Simulation summary

Q: What does optB88-vdW//rev-vdW-DF2 give for the reaction Ru(cod)(CO)* → Ru(CO)* + cod* on Ru(0001) (cod: 1,5-cyclooctadiene) (remark: the same calculation in rev-vdW-DF2 missed its lab check; the barrier may be too low, as DFT didn't follow the whole path; DFT didn't follow the whole path)?
A: The activation barrier from the adsorbed reactant is 1.37 eV.

Q: What does LAK on r²SCAN geometries give for an O atom (bonded to 1 In and 2 Zn; 2.92 Å from the defect) at interstitial H (charge -1; as H on metal; nearest metals Ga at 1.6 Å, In at 2.2 Å, Zn at 3.5 Å, Zn at 3.8 Å and In at 4.0 Å) in a-InGaZnO4 at a low density of 4.75 g/cm³ (remark: such values missed their lab check; a learned potential made the glass; usually not the lowest form at this charge)?
A: The quadrupole coupling C_Q of ¹⁷O is 2.61 MHz.

Q: What does HSE06 (partly with r²SCAN force constants) + T-matrix and Boltzmann transport give for chlorine in an interstitial position in wurtzite AlN (charge +1, no free-carrier scattering, 1e20 defects/cm³) (remark: the same calculation in r2SCAN missed its lab check on dopants that give free carriers; the defect's scattering is probably a little low)?
A: The mean phonon-defect scattering rate (2 THz) is 1.6 ns⁻¹, the mean phonon-defect scattering rate (3 THz) is 14 ns⁻¹, the mean phonon-defect scattering rate (4 THz) is 160 ns⁻¹, the mean phonon-defect scattering rate (6 THz) is 140 ns⁻¹, the mean phonon-defect scattering rate (8 THz) is 140 ns⁻¹ and the mean phonon-defect scattering rate (12 THz) is 150 ns⁻¹.

Task: estimate the DFT-r2SCAN result for off-center F_Al in Al3Ni2 in P-3m1 (the 2d Al site).
Answer: relaxation volume (180-site supercell) 2.7 Å³, distance from the defect atom to the nearest Al atom 1.78 Å, displacement of the F defect atom from the center of its site 1.11 Å and Bader charge of the F defect atom -0.89 e

Q: What does DFT-r2SCAN give for single hydrogen atom at an oxygen vacancy site in amorphous In-Ga-Zn oxide, cation ratio In:Ga:Zn = 2:1:2 (charge +1, with H bonded to Ga at 1.62 Å, Zn at 1.77 Å, and 2.79 Å from the nearest O) (remark: a learned potential made the glass; this method's wavenumbers just missed their lab check)?
A: The highest harmonic wavenumber of H is 1751 cm-1 and the Bader charge of H is -0.43 e.

Task: estimate the HSE06-D3(BJ)//r²SCAN+rVV10 with a ωB97M-V cluster correction result for the reaction O-MoCl4* + BEt3 → O-MoEtCl3* + BEt2Cl (ligand swap with a co-reactant; following O-H* + MoCl5 → O-MoCl4* + HCl; the grafted Mo is bonded to one O of the surface) on alpha-cristobalite SiO2 (101) surface, single silanol coverage 4.9 /nm² (1.63 nm² cell) (remark: not checked against measurements).
Answer: adsorption energy before reaction (negative if bound) -0.44 eV, reaction energy (from the separated reactants to the separated products) -0.30 eV, reaction energy (from the separated reactants to the adsorbed products, before desorption) -0.46 eV and desorption energy of the gaseous product 0.17 eV

Q: What does DFT-r2SCAN give for Sc-site Al at the commensurate Al3Sc(111)/TaN(0001) heterointerface, with TaN in the WC structure type and Ta-terminated (one antisite atom per 0.87 nm², matched at 1:4 surface cells, rotated by 0°, TaN strained by -1.6% and -1.6%) (remark: not checked against measurements; an idealized interface, with no sites tried inside the TaN; the host has moments that may be an artifact; the conductor would break within itself first)?
A: The free-surface segregation energy from a substitutional site in bulk Al3Sc (negative if bound) (antisite atom on the TaN fracture surface) is -0.41 eV.

Q: What does ωB97M-V/SMD//B3LYP-D4 give for the aqueous cleavage of the Si-O bond of Si(OH)-O at a bridgehead of the cage Si(OSiH2O)3SiH (a cluster model of SiO2) by acid hydrolysis with H3O⁺ (3 further explicit waters, etchant at 1 mol/L, associative path) (remark: this method missed its lab check; probably too high, as the hydronium must stay beside the bond)?
A: The electronic energy of the product complex relative to the separated reactants is -30.5 kJ/mol.

Q: What does DFT-PBEsol give for Pt_3 on clean α-Al2O3(0001) (lowest form found, unreacted with the surface) (remark: the same calculation in r2SCAN+rVV10 missed its lab check; the flat form isn't level)?
A: The binding energy per atom against isolated adatoms (positive if bound) is 1.53 eV, the energy to detach one atom as an isolated adatom is 2.57 eV and the energy per atom relative to the bulk metal is 2.35 eV.

Task: estimate the rev-vdW-DF2 result for Al(C2H5)3 adsorbed on Al/Ni-terminated NiAl(110) precovered with 3.0 (Cp) per nm² (1.64 nm² cell) (remark: this method missed its lab check on clean surfaces; the clean surface's cell may differ in width; it binds differently on the clean surface).
Answer: change in adsorption energy from the clean surface (positive if weaker) 0.26 eV

Task: estimate the scalar-relativistic CCSD(T) result for the isolated neutral Ne–Ge diatomic system (lowest electronic state found, relative to the separate atoms) (remark: not checked against measurements).
Answer: interaction energy (0.45 Å apart) 876.7 eV, interaction energy (0.5 Å apart) 645.4 eV, interaction energy (0.6 Å apart) 373.4 eV, interaction energy (0.8 Å apart) 138.5 eV, interaction energy (0.9 Å apart) 82.48 eV and interaction energy (1 Å apart) 49.40 eV

Task: estimate the r²SCAN+rVV10 result for polar orthorhombic (Pca21) Hf0.5Zr0.5O2 with Ge on 9.38% of the cation sites (stress-free, one quasi-random Zr15Hf14Ge3O64 cell).
Answer: effective coordination number of Ge 5.5, mean bond length of Ge 1.909 Å, effective coordination number of Hf 6.4, mean bond length of Hf 2.115 Å, effective coordination number of Zr 6.4 and mean bond length of Zr 2.133 Å

Q: What does RPBE + a Boltzmann size-effect model give for Al3Ni5 in Cmmm (averaged over orientations, single crystal with fully diffuse surfaces, with the a axis shorter than b) (remark: not checked against measurements; its bulk resistivity comes from a calculation that missed its lab check)?
A: The square-wire resistivity at 295 K (5 nm wide) is 42.8 μΩ cm, the square-wire resistivity at 295 K (10 nm wide) is 29.0 μΩ cm, the square-wire resistivity at 295 K (20 nm wide) is 21.9 μΩ cm and the square-wire resistivity at 295 K (50 nm wide) is 17.9 μΩ cm.

Task: estimate the rev-vdW-DF2 result for an ordered monolayer of the thiol C6H6S (R-SH → RS* + ½ H2, R = phenyl) on bare TiN(100) (3.74 molecules per nm², 1 per cell) (remark: this kind of calculation missed its lab check; such tilts were far too large).
Answer: tilt of the tails from the surface normal 49 degrees

Task: estimate the r²SCAN ΔSCF on r²SCAN+rVV10 geometries result for a surface Hf atom (bonded to 6 O; 3.3 Å below the surface's top heavy atom; one of 4 alike) of amorphous HfO2 with 6.7 OH per nm² (remark: its lab check passed, but had no case like this; one small patch, and a learned potential made the glass; less sure for a transition metal in a compound).
Answer: core-level Hf 4f7/2 binding-energy shift (relative to the substrate's own line) 0.26 eV, initial-state part of the Hf 4f7/2 shift (relative to the substrate's own line) 0.13 eV and final-state (screening) part of the Hf 4f7/2 shift (relative to the substrate's own line) 0.13 eV

Q: What does r²SCAN+rVV10 give for the reaction Si-H + HF → Si-F + H2 of one molecule with one Si-H bond in SiN:H (Si-rich, amorphous, H content 13 at.%, model Si52N56H16) (lowest found in a search over such bonds) (remark: this method missed its lab check on reaction energies; the glass is a bond-switching model)?
A: The reaction energy (from the free gas and the empty glass, with the by-product removed to the gas, negative if favourable) is -1.63 eV.

Task: estimate the DFT-r2SCAN result for Pb3Li8 in R-3m (r2SCAN structure).
Answer: product ρλ of resistivity and mean free path (constant mean free path, along a) 19.9 ×10⁻¹⁶ Ω m², product ρλ of resistivity and mean free path (constant mean free path, along c) 47.3 ×10⁻¹⁶ Ω m² and product ρλ of resistivity and mean free path (constant mean free path, from the conductivity's mean over directions) 24.7 ×10⁻¹⁶ Ω m²

Task: estimate the r²SCAN+rVV10 result for an oxygen-for-antimony substitution in zinc-blende GaSb (remark: this charge state isn't settled).
Answer: Bader charge of the O atom (defect charge -1) -1.29 e

Q: What does BEEF-vdW on rescaled rev-vdW-DF2 geometries give for Si in place of one Mo atom 5.0 Å below the Si-terminated tetragonal MoSi2(112) surface (remark: the same calculation in rev-vdW-DF2 missed its lab check on pure metals)?
A: The substitution energy (Si taken from solid Si, Mo returned to solid Mo) is 4.16 eV.

Q: What does r²SCAN+rVV10 give for a short-circuited thin-film capacitor of (001)-oriented P4mm BaTiO3 contacted by the IrO2 planes of two SrIrO3(001) electrodes (17 cation planes thick, ending in BaO, cubic perovskite SrIrO3 strained to fit the film, abrupt single-domain model, planes counted from the interface that the polarization points away from) (remark: not checked against measurements)?
A: The out-of-plane polar cation-anion offset in cation plane 13 is 0.06 Å, the out-of-plane polar cation-anion offset in cation plane 14 is 0.07 Å, the out-of-plane polar cation-anion offset in cation plane 15 is 0.06 Å, the out-of-plane polar cation-anion offset in cation plane 16 is 0.05 Å and the out-of-plane polar cation-anion offset in cation plane 17 is 0.14 Å.

Task: estimate the ωB97M-V/SMD//B3LYP-D4 with no outer waters result for the aqueous conversion of [Ce(OH)(H2O)7]²⁺ (dodecahedral, doublet) to [Ce(OH)(H2O)6]²⁺ (pentagonal bipyramidal, doublet) (balanced by liquid water) (remark: not checked against measurements).
Answer: standard Gibbs energy change at 25 °C 1.4 kJ/mol

Task: estimate the transition-state theory on r²SCAN+rVV10 result for the reaction Mo(CO)6 → Mo(CO)6* (between the inhibitors) at a full inhibitor layer of ethanol (bound by EtOH → C2H5O* + ½ H2; 6.7 per nm²) on clean tungsten (110) surface (1.48 nm² cell, gas at 10 Pa) (remark: not checked against measurements; from a constrained structure, not a true saddle; the inhibitors move aside, over an unknown barrier; the top may be a constrained point on the way into the layer; with estimated vibrations).
Answer: Arrhenius activation energy of the reaction from the adsorbed state (250 °C) 2.46 eV, log10 of the prefactor of the reaction from the adsorbed state in s⁻¹ (250 °C) 10.4, log10 of the rate constant of the reaction from the adsorbed state in s⁻¹ (250 °C) -13.3, log10 of the reverse rate constant in s⁻¹ (250 °C) -25.4 and log10 of the reaction probability per collision (250 °C) -26.7

Q: What does r²SCAN+rVV10//rev-vdW-DF2 give for the dissociation of Zn(C2H5)(hfac)* into Zn(C2H5)* and hfac* on Ir(111) (hfac: hexafluoroacetylacetonate) (remark: this method puts whole depositions too far uphill)?
A: The reaction energy (each species adsorbed separately) is 0.42 eV.

Q: What does rev-vdW-DF2 give for Al/Ir-terminated IrAl(110) with one Al atom 4.4 Å below the surface replaced by Br?
A: The height of Br above the clean surface's top atoms is -4.25 Å, the displacement of Br from the lattice site is 0.14 Å, the distance from Br to the nearest Ir is 2.52 Å, the distance from Br to the nearest Al is 3.03 Å, the Bader charge of Br is -0.01 e and the largest displacement of a host atom is 0.13 Å.

Task: estimate the LAK ΔSCF on r²SCAN geometries result for an O atom (neighbours Zn at 2.00 Å (which has 3 O), Zn at 2.02 Å (5 O), In at 2.06 Å (5 O), In at 2.14 Å (5 O); 2.75 Å from the defect) at an O vacancy holding one H (charge +1; as H on metal; the missing O was bonded to 3 In and 1 Zn; nearest metals Zn at 1.9 Å, In at 2.2 Å, In at 2.6 Å, In at 2.7 Å and Zn at 2.7 Å) in amorphous In-Zn-O with In:Zn = 1:1 (remark: not checked against measurements; a learned potential made the glass; without the cell's charged background, about 0.2 eV higher per unit of positive charge).
Answer: core-level O 1s binding-energy shift (relative to its element's mean in the defect-free film) 0.31 eV

Task: estimate the DFT-r2SCAN result for an O atom (neighbours Ga at 1.88 Å (which has 4 O), Ga at 1.94 Å (4 O), In at 2.19 Å (5 O), In at 2.43 Å (5 O); 2.96 Å from the defect) at an O vacancy holding one H (charge 0; as H on metal; the missing O was bonded to 3 In and 1 Ga; nearest metals Ga at 2.2 Å, In at 2.4 Å, In at 2.5 Å, In at 2.6 Å and Zn at 3.1 Å) in a-InGaZnO (In:Ga:Zn = 1:2:1) (remark: not checked against measurements; a learned potential made the glass; it may ionize in a larger cell; this form is never the stable one in HSE06).
Answer: isotropic ¹⁷O hyperfine coupling -111 MHz, principal ¹⁷O hyperfine value (smallest in size) -99.0 MHz, principal ¹⁷O hyperfine value (middle in size) -100 MHz and principal ¹⁷O hyperfine value (largest in size) -133 MHz

Q: What does scalar-relativistic r²SCAN give for an isolated pair of neutral F and Zr atoms (lowest electronic state found)?
A: The highest occupied orbital energy (0.15 Å apart) is -2.89 eV, the highest occupied orbital energy (0.2 Å apart) is -5.07 eV, the highest occupied orbital energy (0.25 Å apart) is -4.23 eV, the highest occupied orbital energy (0.3 Å apart) is -5.24 eV, the highest occupied orbital energy (0.35 Å apart) is -5.28 eV and the highest occupied orbital energy (0.4 Å apart) is -5.02 eV.

Q: What does HISS give for a Si dangling bond (backed by three Si, a centre of the Pb family) near the interface of interface between Si2N2O and Si(001) (0.8 Å into the Si from interface 1, total charge 0, reaction: Si-H + HF → Si-F + H2) (remark: one path at one site in one model; an end point may not be fully relaxed; more than one step, with one saddle converged; the path dips below its start; not checked against measurements)?
A: The forward barrier is 0.50 eV.

Task: estimate the r²SCAN+rVV10 result for the reaction Si-H* + RuCpEt(CO)2 → Si-Ru(C5H5)(CO)2* + C2H6 (RuCpEt(CO)2 = dicarbonyl(cyclopentadienyl)(ethyl)ruthenium) on H/Si(100)-(2×1) at one H per dimer atom (1.18 nm² cell) (remark: not checked against measurements).
Answer: reaction energy (from the separated reactants to the adsorbed products) -1.99 eV, reaction energy (from the separated reactants to the separated products) -1.77 eV and desorption energy of the gaseous product 0.22 eV

Task: estimate the PBEsol on HSE06 geometries result for a boron-for-silicon substitution in beta-Si3N4 in P63/m (charge 0, spin 1/2, about Cs symmetry, nucleus: N with 1 B at 1.74 Å and 2 Si at 1.81 Å, with the most spin).
Answer: isotropic ¹⁴N hyperfine coupling a 16.5 MHz, axial ¹⁴N hyperfine coupling b (A∥ = a + 2b) 25.3 MHz, quadrupole coupling eQVzz/h of ¹⁴N 1.43 MHz and net spin on the atom (in its Voronoi cell) 0.514 electrons

Task: estimate the r²SCAN + spin-orbit coupling + Boltzmann transport with a constant relaxation time result for Cu4LaP3 in P4/nmm (r2SCAN structure) (remark: the same calculation in r2SCAN missed its lab check on Hall coefficients for a constant mean free path; a component's sign depends on the scattering that is assumed).
Answer: ordinary weak-field Hall coefficient at 295 K (negative if electron-like) (field along a) 8.66 ×10⁻¹⁰ m³/C, ordinary weak-field Hall coefficient at 295 K (negative if electron-like) (field along c) -2.89 ×10⁻¹⁰ m³/C and ordinary weak-field Hall coefficient at 295 K (negative if electron-like) (averaged over directions) 4.81 ×10⁻¹⁰ m³/C

Q: What does r²SCAN with semicore states give for a Zn atom (bonded to 4 O at 1.95 to 2.02 Å) in amorphous In-Zn-O with In:Zn = 1:2 (defect-free, quenched sample 1) (remark: such values missed their lab check; a learned potential made the glass)?
A: The quadrupole coupling C_Q of ⁶⁷Zn is 16.2 MHz.